DFT results

Task: estimate the r²SCAN with HSE06 band edges result for W on Lu's site in Lu6WO12 [R-3] (remark: further charges may be stable).
Answer: emission FWHM at 300 K for hole capture in charge state +2 0.64 eV

Q: What does r²SCAN with HSE06 band edges give for Bi on Hf's site in HfO2 [Pca21] (remark: further charges may be stable)?
A: The FWHM at 300 K of the luminescence from electron capture by a centre of charge +1 is 0.69 eV.

Q: What does r²SCAN with HSE06 band edges give for W on Nb's site in BaNbSbO6 [P-31c]?
A: The emission FWHM at 300 K for hole capture in charge state 0 is 0.53 eV.

Task: estimate the r²SCAN with HSE06 band edges result for a chromium atom occupying a zinc lattice site in wurtzite ZnO (remark: further charges may be stable).
Answer: emission FWHM at 300 K for hole capture in charge state +1 0.63 eV

Q: What does r²SCAN with HSE06 band edges give for a niobium atom occupying a zirconium lattice site in ZrSi2O6 [C2/c, No. 15]?
A: The emission FWHM at 300 K for hole capture in charge state 0 is 0.75 eV.

Q: What does r²SCAN with HSE06 band edges give for a barium-on-antimony antisite defect in BaSbO4B [Pnma, No. 62]?
A: The FWHM at 300 K of the luminescence from electron capture by a centre of charge 0 is 0.62 eV.

Task: estimate the r²SCAN with HSE06 band edges result for W on Nb's site in Ca2LaNbO6 [R3].
Answer: emission FWHM at 300 K for hole capture in charge state 0 0.71 eV

Q: What does DD-RSH-CAM give for interstitial Cr in bixbyite In2O3 [Ia-3]?
A: The FWHM at 300 K of the luminescence from electron capture by a centre of charge +4 is 0.86 eV.

Q: What does r²SCAN with HSE06 band edges give for a vanadium atom occupying a hafnium lattice site in SnHfSi2O7 [C2, No. 5]?
A: The emission FWHM at 300 K for hole capture in charge state -2 is 0.71 eV.

Q: What does r²SCAN with HSE06 band edges give for a cobalt atom occupying an indium lattice site in strontium indium oxide SrIn2O4 [Pnma, No. 62] (site 4c at 0.08 0.25 0.89) (remark: further charges may be stable)?
A: The emission FWHM at 300 K for hole capture in charge state 0 is 0.48 eV.

Task: estimate the r²SCAN with HSE06 band edges result for O on F's site in Al2Sn(BO3)2F2 [I41/amd].
Answer: FWHM at 300 K of the luminescence from electron capture by a centre of charge 0 0.84 eV

Task: estimate the r²SCAN with HSE06 band edges result for an iridium atom occupying a tantalum lattice site in B-Ta2O5 [C2/c, No. 15].
Answer: emission FWHM at 300 K for hole capture in charge state -1 0.58 eV

Q: What does r²SCAN with HSE06 band edges give for a bismuth interstitial in strontium bismuth oxide Sr2Bi2O7 [Imma, No. 74]?
A: The emission FWHM at 300 K for hole capture in charge state +4 is 0.36 eV.

Q: What does r²SCAN with HSE06 band edges give for a nitrogen interstitial in Ba2NH [R-3m, No. 166] (remark: further charges may be stable)?
A: The emission FWHM at 300 K for hole capture in charge state -1 is 0.47 eV.

Task: estimate the r²SCAN with HSE06 band edges result for a vanadium-on-bismuth antisite defect in strontium bismuth vanadium oxide Sr2BiV3O11 [P-1, No. 2] (remark: further charges may be stable).
Answer: emission FWHM at 300 K for hole capture in charge state 0 0.63 eV

Q: What does DFT-HSE06 give for N on Al's site in wurtzite AlN [P63mc]?
A: The emission FWHM at 300 K for hole capture in charge state -1 is 0.76 eV.

Task: estimate the r²SCAN with HSE06 band edges result for a vanadium atom occupying an yttrium lattice site in Y2SrSi3O10 [P-1, No. 2] (site 2i at 0.34 0.24 0.69).
Answer: FWHM at 300 K of the luminescence from electron capture by a centre of charge +1 0.78 eV

Task: estimate the r²SCAN with HSE06 band edges result for a fluorine atom occupying an oxygen lattice site in BaSi6ON8 [Imm2, No. 44] (remark: further charges may be stable).
Answer: emission FWHM at 300 K for hole capture in charge state -1 0.86 eV

Q: What does r²SCAN with HSE06 band edges give for Pr on Ba's site in BaSi(PO4)2 [C2/m]?
A: The emission FWHM at 300 K for hole capture in charge state 0 is 0.63 eV.

Task: estimate the r²SCAN with HSE06 band edges result for a niobium interstitial in m-NbLaO4.
Answer: FWHM at 300 K of the luminescence from electron capture by a centre of charge +5 0.60 eV

Q: What does r²SCAN with HSE06 band edges give for a niobium-on-aluminum antisite defect in monoclinic NbAlO4 [C2/m, No. 12] (remark: further charges may be stable)?
A: The emission FWHM at 300 K for hole capture in charge state +1 is 0.57 eV.

Q: What does r²SCAN with HSE06 band edges give for a germanium interstitial in Li2GeO3 [Cmc21, No. 36] (remark: further charges may be stable)?
A: The FWHM at 300 K of the luminescence from electron capture by a centre of charge +4 is 0.69 eV.

Task: estimate the r²SCAN with HSE06 band edges result for W on Ta's site in monoclinic LaTaO4 [P21/c].
Answer: emission FWHM at 300 K for hole capture in charge state 0 0.69 eV

Q: What does DFT-HSE06 give for boron at an interstitial site in rutile (TiO2)?
A: The emission FWHM at 300 K for hole capture in charge state +2 is 0.70 eV.

Q: What does r²SCAN with HSE06 band edges give for a vanadium atom occupying a hafnium lattice site in Hf3GeO8 [I-42m, No. 121] (site 4d at 0 0.5 0.25)?
A: The FWHM at 300 K of the luminescence from electron capture by a centre of charge 0 is 0.74 eV.

Q: What does DFT-HSE06 give for a phosphorus-on-indium antisite defect in zinc-blende InP [F-43m, No. 216]?
A: The emission FWHM at 300 K for hole capture in charge state +1 is 0.32 eV.

Q: What does r²SCAN with HSE06 band edges give for a vanadium atom occupying a gallium lattice site in ordered Ga0.5Al0.5F3 [R-3, No. 148]?
A: The FWHM at 300 K of the luminescence from electron capture by a centre of charge +1 is 0.86 eV.

Task: estimate the r²SCAN with HSE06 band edges result for a germanium interstitial in Sr2Ge3O8 [C2/m, No. 12].
Answer: emission FWHM at 300 K for hole capture in charge state 0 0.86 eV

Task: estimate the r²SCAN with HSE06 band edges result for a vanadium atom occupying a silicon lattice site in Ba3SiO5 [I4/mcm, No. 140].
Answer: emission FWHM at 300 K for hole capture in charge state 0 0.74 eV

Task: estimate the r²SCAN with HSE06 band edges result for a niobium atom occupying a hafnium lattice site in tetragonal perovskite HfSrO3 (remark: further charges may be stable; The perfect crystal gains by a distortion that a defect or a carrier set off in another calculation, so it is probably unstable at 0 K, and these numbers are for the undistorted form).
Answer: emission FWHM at 300 K for hole capture in charge state 0 0.72 eV

Task: estimate the r²SCAN with HSE06 band edges result for a titanium-on-hafnium antisite defect in barium hafnium titanium oxide Ba2HfTiO6 [P4mm, No. 99].
Answer: FWHM at 300 K of the luminescence from electron capture by a centre of charge +1 0.60 eV

Task: estimate the r²SCAN with HSE06 band edges result for an iron atom occupying an yttrium lattice site in yttrium aluminum garnet (Al5Y3O12).
Answer: emission FWHM at 300 K for hole capture in charge state -1 0.63 eV